cadmium(II) telluride (#205), (100) facet / r2SCAN+rVV10 / ionization potential: 5.4 eV [expt.: CdTe (F-43m): ionisation energy = 5.72 eV]
Ba2CrOsO6 (Fm-3m), (211) surface / r²SCAN / ionization potential: 3.9 eV
AlBiS4Zn (#126), (110) facet / r2SCAN+rVV10 / ionization potential: 5.7 eV
AlFe5S8 (#166), (0001) facet / r²SCAN / ionization potential: 5.5 eV
CrH2O4V (#14), (10-1) facet / r2SCAN+rVV10 / ionization potential: 3.9 eV
dysprosium disulfide (#14), (100) facet / r2SCAN+rVV10 (remark: 4f levels left out) / ionization potential: 5.8 eV
GeHfS4Sn (#62), (001) facet / r2SCAN+rVV10 / ionization potential: 4.7 eV
O4Rb4Sn (#19), (110) facet / r²SCAN / ionization potential: 3.2 eV
cristobalite-type phosphoryl nitride (#24), (100) facet / r²SCAN / ionization potential: 8.7 eV
SeTe2 (#13), (010) facet / r²SCAN / ionization potential: 5.4 eV
As2CdGaK (#62), (010) facet / r2SCAN+rVV10 / ionization potential: 4.2 eV
I2Pb2Te (#166), (0001) facet / r2SCAN+rVV10 / ionization potential: 6.1 eV
Be2GeN4Zr (#121), (001) facet / r²SCAN / ionization potential: 5.3 eV
BIrO3 (#176), (10-10) facet / r²SCAN / ionization potential: 5.8 eV
MoB2O6 (C2), (100) surface / r²SCAN / ionization potential: 8.0 eV
O4SeSi (#12), (100) facet / r2SCAN+rVV10 / ionization potential: 9.3 eV